Simulation summary

Compound; Symmetry; Case; Method; Calculated smallest direct gap [eV]
ordered Mg0.4Cd0.2Zn0.4Se; R3m; under biaxial strain of +0.5% in the (0001) plane; GW (G0W0@r²SCAN); 2.425